Simulation summary

According to HSE06 (relaxed in HSE06), oxygen vacancy (V_O) in amorphous InGaZnO4 quenched at 3 K/ps (168-atom sample no. 2, Fermi level at the conduction band minimum, against ½O2) (remark: a learned potential made the glass; not checked against measurements) has a ΔE_f of the most stable configuration among the sites, q = +2 of 2.34 eV and a ΔE_f of the most stable configuration among the sites, q = 0 of 2.80 eV.
According to RPBE ΔSCF on r2SCAN+rVV10 geometries, a Si atom (in ISi; bonded to I, and to 2 Ru of the surface) of reacted SiI4 (split into ISi (on Ru) and 3 × I (on Ru)) on bare RuAl(110) surface (coverage 1.00 per nm²) (remark: not checked against measurements; other products may be lower) has a ΔBE(Si 2p3/2) vs. Si bonded to 4 I in gas-phase SiI4, after adding the work function Φ of the adsorbate-free surface of -4.32 eV.
At the rev-vdW-DF2//r2SCAN+rVV10 level, the reaction HF(g) → F(surface) + 1/2 H2(g) on initially unpassivated molybdenum (110) surface with fluorine adsorbed to an areal density of 3.6 atoms/nm² (0.84 nm² cell) (remark: r2SCAN+rVV10 missed its lab check) shows an integral reaction energy at this coverage, averaged from zero coverage of -1.37 eV.
At the dielectric-dependent range-separated hybrid r2SCAN level, Nb on Mo's site beside N on S's site in free-standing monolayer 2H-MoS2 (remark: such values missed their lab check) shows a (0/-) charge transition level above the VBM of 1.30 eV, a (0/-) charge transition level below the CBM of 1.45 eV, a charge-state transition energy E(0/-1) on the absolute vacuum scale of -5.36 eV, a (-/2-) charge transition level above the VBM of 2.41 eV, a (-/2-) charge transition level below the CBM of 0.35 eV and a charge-state transition energy E(-1/-2) on the absolute vacuum scale of -4.25 eV.
At the PBE0-D3(BJ) on r2SCAN+rVV10 geometries level, one H2 molecule in hydrogenated a-SiCN containing 39 atom % H (Si36N22C28H54 supercell) (remark: not checked against measurements; the glass is a bond-switching model) shows an insertion energy at the most favorable site (from the gas phase, negative when bound, median across 5 cells) of -0.16 eV.
At the r²SCAN level, antipolar orthorhombic (Pbca) Hf0.5Zr0.5O2 with Mg on 3.12% of the cation sites and compensating vacancies on 1.56% of the O sites (clamped to the polar phase's (001) plane at -1% biaxial strain, in its own lowest orientation, one quasi-random Zr16Hf15MgO63 cell) (remark: not checked against measurements) shows a shortest pseudocubic lattice parameter of 4.999 angstrom, an intermediate pseudocubic lattice parameter of 5.113 angstrom and a longest pseudocubic lattice constant of 5.205 angstrom.
At the transition-state theory on optB88-vdW//r2SCAN+rVV10 level, aniline adsorbed on hydroxylated hexagonal La2O3(0001), with 10.0 OH per nm² (1.20 nm² cell, gas at 10 Pa) (remark: not checked against measurements; includes a rearrangement of the surface; the slab has a lower form; the surface has many forms, and lower ones may exist) shows a log₁₀ of the equilibrium fractional surface coverage of the undissociated molecule at 250 °C, reactions excluded of -3.7.
At the scalar-relativistic ωB97M-V level, an isolated neutral Ir–Tl atom pair (lowest electronic state found, relative to the separate atoms) (remark: not checked against measurements) shows an interatomic potential energy U(r) at r = 1 Å of 361.3 eV and an interatomic potential energy U(r) at r = 1.1 Å of 231.0 eV.
At the rev-vdW-DF2 level, the reaction AlHF2* → AlF2* + H* on Al/Ir-terminated IrAl(110) shows a length of the breaking Al-H bond in the transition state of 3.06 angstrom, a ν_imag of the transition state (magnitude, slab frozen) of 86 cm-1, a Q_ads^TS (Bader, net) of 0.26 e and a ZPE correction to the forward barrier of -0.07 eV.
According to PBEsol ΔSCF on r2SCAN+rVV10 geometries, a surface Ni atom (bonded to 6 Al and 4 Ni, and to F of the adsorbate; 0.2 Å below the adsorbate-free surface's top heavy atom; one of 2 alike) beside reacted SF4 (split into S (on Al and Ni), 2 × F (on Al and Ni) and 2 × F (on Al)) on bare NiAl(110) surface (coverage 1.08 per nm²) (remark: its lab check passed, but had no case like this; other products may be lower) has a Ni 2p3/2 BE (vs. E_F, one-point calibration to experiment) of 852.30 eV and a Ni 2p3/2 binding energy shift relative to the substrate peak of -0.58 eV.
According to r²SCAN, an O atom (bonded to 3 Ga and 1 Zn; 3.13 Å from the defect) at an O vacancy (charge +2; the missing O was bonded to 2 In and 1 Zn; nearest metals In at 2.2 Å, In at 2.5 Å, Zn at 2.7 Å, Ga at 3.4 Å and Ga at 3.5 Å) in amorphous In-Ga-Zn-O (In:Ga:Zn = 1:3:2) (remark: such values missed their lab check; a learned potential made the glass; includes a lasting rearrangement of the glass) has a nuclear quadrupole coupling constant C_Q of ¹⁷O of -3.33 MHz and an EFG asymmetry parameter η of 0.38.
According to RPBE//rev-vdW-DF2, the reaction AlHBr2* → AlBr2* + H* on Al/Sc-terminated Al3Sc(111) (remark: this method puts whole depositions too far uphill) has a Δ_rE for separately adsorbed species of -0.41 eV.
According to B2GP-PLYP-D3(BJ)//ωB97X-D3(BJ), gaseous InMe3(PMe3) (name: trimethyl(trimethylphosphine)indium) (remark: not checked against measurements; the ion is at best metastable) has a vertical electron detachment energy of the weakly bound anionic fragment complex of 1.10 eV.
At the r2SCAN+rVV10 level, a free-standing (111) slab of nonpolar orthorhombic (Pbcn) ZrO2 with 5 cation layers (indexed on a 5.0 × 5.6 × 5.2 Å cell, with 1 HF taken up on each face per 48 Å² cell) (remark: not checked against measurements; the Pbcn crystal isn't quite a minimum; it may have no barrier to the lower form; sensitive to the arrangement of H; only metastable; the k-mesh can miss a band edge) shows an EA (bulk band edge, mean of both faces) of 2.85 eV.
According to HSE06 on r2SCAN+rVV10 geometries, centrosymmetric orthorhombic HfO2 (Pbcn) (clamped to the polar phase's (001) plane at +1% biaxial strain, in its own lowest orientation) (remark: not checked against measurements) has a theoretical band gap of 6.3 eV.
According to BEEF-vdW on rescaled rev-vdW-DF2 geometries, W in place of one Ni atom 0.7 Å below the Si-terminated NiSi2(111) surface (remark: the same calculation in rev-vdW-DF2 missed its lab check on pure metals) has a W_Ni defect formation energy (μ_W from solid W, μ_Ni from ferromagnetic bulk Ni) of 1.99 eV and an E_segr from a like site at 3.8 Å depth to this site (negative if exothermic) of -0.26 eV.
According to rev-vdW-DF2, the dissociation step *CHC → *CH + *C on the (111) facet of Rh (remark: not checked against measurements) has a Δ_rE for separately adsorbed species of -0.45 eV.
At the GGA-PBEsol level, Cl substituting for Si at the coincidence interface of Si-terminated CoSi2(111) with Ti(0001) (one solute atom per 0.86 nm², matched at 7:12 surface cells, rotated by 10.9°, Ti strained by -2.2% and -2.2%) (remark: the same calculation in r2SCAN missed its lab check; an idealized interface, with no sites tried inside the Ti; the partner has distorted; the fracture surfaces are metastable; the interface was relaxed in a higher electronic state; the conductor would break within itself first) shows a Rice-Wang change in work of separation per solute atom, solute on the CoSi2 fracture surface (negative if embrittling) of -0.98 eV.
According to r²SCAN, the fcc Cu(111) / Lu-terminated CrB-type LuSi(010) junction (listed from the bottom up, matched at 6:2 surface cells, strained by up to 3%, close-packed rows parallel) (remark: an idealized interface) has a d_int between the lower Cu and the upper LuSi of 2.17 angstrom, a shortest Cu-Si distance between the lower Cu and the upper LuSi of 2.36 angstrom and a shortest Cu-Lu distance between the lower Cu and the upper LuSi of 2.65 angstrom.
According to transition-state theory on optB88-vdW//r2SCAN+rVV10, the reaction C3H7Cl2Si* + H2O → C3H8Cl2OSi + H* at a full inhibitor layer of trichloro(propyl)silane (bound by Si(nPr)Cl3 + H* → SiC3H7Cl2* + HCl; 2.6 per nm²) on amorphous Si3N4 surface with 4.3 NH2 nm⁻² and 4.3 NH nm⁻² (1.16 nm² cell, gas at 10 Pa) (remark: r2SCAN+rVV10 missed its lab check on layers' densities and losses; its edge-sharing tetrahedra may be unusually reactive; one patch of a glass that a learned potential made; the slab has a lower form) has an activation energy from the local Arrhenius slope for gaseous product desorption at 250 °C of 0.92 eV and a log10 of the rate coefficient for desorption of the gaseous product in s⁻¹ at 250 °C of 9.1.
At the HSE level, LaSn in Cmcm (r2SCAN structure, axes c < a < b) shows a Fermi velocity averaged over the Fermi surface of 4.96 ×10⁵ m/s.
According to B2GP-PLYP-D3(BJ)//ωB97X-D3(BJ), gaseous W(PF3)2 (name: bis(trifluorophosphine)tungsten) (remark: the singlet is spin-contaminated, so the true gap may differ much) has a S–T gap E_singlet − E_triplet (without ZPVE) of 0.17 eV.
According to r²SCAN, the O-site F dopant in amorphous InGaZnO (In/Ga/Zn = 5/1/3) (charge +1, as a fluoride ion, with F bonded to Ga at 2.01 Å, In at 2.29 Å, In at 2.35 Å, In at 2.38 Å) (remark: a learned potential made the glass) has a maximum harmonic wavenumber ν̃_max of the defect atoms, host held fixed of 380 cm-1 and a Bader effective charge of that F of -0.81 e.
According to r2SCAN-D4/SMD//B3LYP-D4, H3O⁺-assisted Si–O bond cleavage by HF in the low-k organosilicate cluster model Si(OSiH3)(CH3)2-OSiH3 in aqueous solution (3 further explicit waters, etchant at 1 mol/L, its parts already together, direct path with no adduct) (remark: this method missed its lab check; the change with temperature is unreliable) has a log10 of the per-bond transition state theory rate in s⁻¹ at 80 °C with 1 M preformed etchant complex of -0.2.
According to RPBE+D4, Ir self-diffusion along the coincidence interface of Ir(111) with two sheets of graphene (matched at 13:16 surface cells, rotated by 13.9°, graphene strained by -0.5% and -0.5%) (remark: the same calculation in r2SCAN missed its lab check; an idealized interface) has an E_m of the Ir vacancy along [-101] of 2.40 eV, an E_m of the Ir vacancy along [1-21] of 2.40 eV, an Ir self-interstitial migration energy along [-101] of 0.57 eV and an Ir self-interstitial migration energy along [1-21] of 0.57 eV.
According to rev-vdW-DF2, SiBrN(CH3)2* → SiN(CH3)2* + Br* on the Si-terminated Mo3Si(110) surface has a length of the breaking Si-Br bond in the transition state of 3.10 angstrom, a ν_imag of the transition state (magnitude, slab frozen) of 97 cm-1, a Q_ads^TS (Bader, net) of -0.35 e and a ZPE correction to the forward barrier of -0.04 eV.
At the HSE06 on r2SCAN+rVV10 geometries level, a free-standing (100) film of 6 cation layers cut from polar orthorhombic (Pca21) Hf0.5Zr0.5O2 (polar axis c, Hf and Zr in alternate planes, with 4 H2O taken up on each face per 26 Å² cell) (remark: not checked against measurements; some molecules are loosely bound and turn easily; sensitive to the arrangement of H) shows a vacuum level of the positively polarized surface relative to the negatively polarized surface of -0.29 eV and an ionization energy shift with respect to the bare film (referenced to the bulk band edge, average of both faces) of -2.20 eV.
According to r2SCAN-D4/SMD//B3LYP-D4, the aqueous cleavage of the B-N bond of B(OH)2-NHBH2 (a cluster model of boron nitride) by HF2⁻ (3 further explicit waters, etchant at 1 mol/L, associative path) (remark: this method missed its lab check) has a ΔG(separated reactants → reactant complex) at 25 °C of 8.4 kJ mol⁻¹, a relative Gibbs energy of TS1 (B-F formation, 25 °C, separated reactants taken as zero) of 46.4 kJ mol⁻¹, a Gibbs energy change from the separated reactants to the first intermediate (adduct) at 25 °C of 21.1 kJ mol⁻¹, a free energy of the hydrogen-transfer transition state TS2 with respect to the isolated reactants at 25 °C of 56.4 kJ mol⁻¹, a relative Gibbs energy of the adduct INT2 (25 °C, separated reactants as zero) of 53.0 kJ mol⁻¹ and a Gibbs free energy of the product complex relative to the separated reactants at 25 °C of -31.2 kJ mol⁻¹.
According to r2SCAN+rVV10, the reaction Si-N + NH3 → Si-NH2 + H-N of one molecule with one Si-N bond in Si4O5N2 (amorphous) (at one 1.71 Å bond picked as typical, with the attacked Si bonded to 4 N, and the leaving N to 3 Si at angles of 113° and 129° to the bond) (remark: this method missed its lab check on reaction energies; a learned potential made the glass; other bonds change too; the attacked bond doesn't fully break) has a reaction free energy (25 °C, 1 bar of each gas) of 2.72 eV, a reaction free energy (400 °C, 1 bar of each gas) of 3.41 eV and a reaction free energy (900 °C, 1 bar of each gas) of 4.30 eV.
At the LAK on r2SCAN geometries level, ZnO (P63mc) with Si on 6.25% of the Zn sites (2.6×10²¹ cm⁻³) (periodic array of neutral dopants, at the undoped r2SCAN lattice, no spin-orbit coupling) (remark: the same calculation in HSE06 missed its lab check) shows a theoretical band-gap change ΔE_g for jellium electron doping of the pure host to the same carrier concentration of -0.065 eV, an optical band gap widening (undoped host, same electron concentration, jellium background) of 2.681 eV, an optical effective mass m*_opt of the dopant-free host with as many extra electrons and a uniform neutralizing background of 0.695 m_0 and an unscreened plasma energy E_p of the undoped host with an equal conduction-electron density on a uniform positive background of 3.24 eV.
At the PBE0-D3(BJ)//ωB97X-D3(BJ) level, gas-phase PF3⁺ formation via e⁻ + W(PF3)3 → W(PF3)2 + PF3⁺ + 2e⁻ (remark: not checked against measurements) shows a thermodynamic energy threshold E_thr at 0 K of 14.17 eV.
According to HSE06 on r2SCAN geometries, a Ga atom (bonded to 4 O at 1.84 to 1.90 Å) in amorphous In-Ga oxide (In:Ga = 1:5) (defect-free, quenched sample 2) (remark: such values missed their lab check; a learned potential made the glass) has a C_Q (e²qQ/h) of ⁷¹Ga of 15.2 MHz.